| Formula | Space group | System | Method | Result |
|---|---|---|---|---|
| fluorite-type PtAl2 | Fm-3m | (111) surface, 13.6 Å film | EAM (force field) | surface energy 1.05 J/m2 |
| Au3TaS2Te2 | Cmm2 | under -0.8% of biaxial strain in the (010) plane (on the ordered crystal's own axes) | revPBE | calculated widest gap near the Fermi level 0.883 eV; calculated gap between filled and empty levels 0.883 eV |